{"formula": "α-silver gallate", "case": "shells: Ag 4d O 2p", "xc": "PBEsol-1/2 on Ag 4d and O 2p", "PBEsol-1/2 direct–fundamental gap difference with corrected Ag-4d and O-2p states [eV]": 1.18}